Simulation summary

1. BiSbTe3 (space group R3m): PET-MAD-S 1.6+D3(BJ) (machine-learned potential) volume 33.9 Å³/atom
2. SnO2 (space group P4_2/nmc): PBEsol computed smallest direct gap 1.030 eV; vs measured: SnO2 (rutile, P42/mnm): band gap 3.5 eV